Simulation summary

Within ωB97X-D3(BJ), gaseous CrOCl2 (name: dichlorooxochromium) is found to have a r(Cr-O) of 1.520 Å, a center–ligand internuclear distance R(Cr–Cl) of 2.138 Å, a θ(Cl–Cr–Cl) of 120 degrees and a θ(Cl–Cr–O) of 120 degrees.
gaseous CrO2F (name: fluorodioxochromium) was studied in ωB97X-D3(BJ), where its center–ligand internuclear distance R(Cr–O) equals 1.552 Å, its r(Cr-F) equals 1.732 Å, its θ(F–Cr–O) equals 122 degrees and its θ(O–Cr–O) equals 115 degrees.
Within PBE0-D3(BJ), gaseous Cr(thd)3 (thd: 2,2,6,6-tetramethyl-3,5-heptanedionato) is found to have a Cr-L bond length (L bound through O) of 1.962 Å, a q_IAO of the central Cr of 1.51 e and a QTAIM charge on the central Cr of 1.96 e.
gaseous Cr(acac) (name: (acetylacetonato)chromium) was studied in ωB97X-D3(BJ), where its center–ligand internuclear distance R(Cr–O) equals 2.038 Å and its θ(O–Cr–O) equals 99 degrees.
gaseous CrOF2 (name: difluorooxochromium) was studied in ωB97X-D3(BJ), where its r(Cr-O) equals 1.528 Å, its center–ligand internuclear distance R(Cr–F) equals 1.744 Å, its θ(F–Cr–F) equals 117 degrees and its θ(F–Cr–O) equals 122 degrees.
gaseous CrO2Me2 was studied in PBE0-D3(BJ), where its Cr-L bond length (L bound through O) equals 1.546 Å, its Cr-L bond length (L bound through C) equals 1.959 Å, its q_IAO of the central Cr equals 1.39 e and its QTAIM charge on the central Cr equals 1.90 e.
Within ωB97X-D3(BJ), gaseous CrO2F2 (name: difluorodioxochromium) is found to have a center–ligand internuclear distance R(Cr–O) of 1.530 Å, a center–ligand internuclear distance R(Cr–F) of 1.706 Å, a θ(F–Cr–F) of 110 degrees, a θ(F–Cr–O) of 110 degrees and a θ(O–Cr–O) of 108 degrees.
gaseous CrO2Cl2⁻ (doublet, anion of: dichlorodioxochromium) was studied in ωB97X-D3(BJ), where its center–ligand internuclear distance R(Cr–O) equals 1.568 Å, its center–ligand internuclear distance R(Cr–Cl) equals 2.226 Å, its θ(Cl–Cr–Cl) equals 102 degrees, its θ(Cl–Cr–O) equals 109 degrees and its θ(O–Cr–O) equals 117 degrees.
Within ωB97X-D3(BJ), gaseous CrOF⁺ (triplet, cation of: fluorooxochromium) is found to have a r(Cr-O) of 1.500 Å, a r(Cr-F) of 1.694 Å and a θ(F–Cr–O) of 132 degrees.
Within ωB97X-D3(BJ), gaseous CrOCl4 (name: tetrachlorooxochromium) is found to have a r(Cr-O) of 1.500 Å, a length of the shortest bond between central Cr and ligand Cl of 2.147 Å, a center-to-ligand d_max(Cr–Cl) of 2.292 Å, a smallest angle between two Cr–Cl bonds at the same Cr atom of 66 degrees, a largest Cl–Cr–Cl bond angle of 143 degrees and a minimum bond angle θ(Cl–Cr–O) of 106 degrees.
gaseous CrO2 (name: chromium dioxide) was studied in ωB97X-D3(BJ), where its center–ligand internuclear distance R(Cr–O) equals 1.582 Å and its θ(O–Cr–O) equals 134 degrees.